Q: What does DFT-r2SCAN give for monoclinic ScGaO2 in P2_1/c, no. 14?
A: The volume is 13 Å³ per atom.

Task: estimate the DFT-r2SCAN result for TiMo2In in I4/mmm.
Answer: volume 18 Å³ per atom

Q: What does PET-MAD, harmonic, on a structure that the potential relaxed and DFT didn't give for triclinic Ba3La2Sb4 in P-1, no. 2?
A: The lowest optical phonon at Γ (negative if imaginary) by a learned potential is 30 cm⁻¹, the highest phonon at Γ without the LO shift by a learned potential is 135 cm⁻¹, the lowest phonon among the waves that double the cell (negative if imaginary) by a learned potential is 22 cm⁻¹, the most imaginary phonon (negative, or 0 if there is none) by a learned potential is 0 cm⁻¹, the top of the phonon spectrum by a learned potential is 147 cm⁻¹ and the mean phonon frequency by a learned potential is 86 cm⁻¹.

Q: What does r2SCAN+U give for KMn4Fe2O11(OH) in C2/m?
A: The computed band gap is 1.1 eV.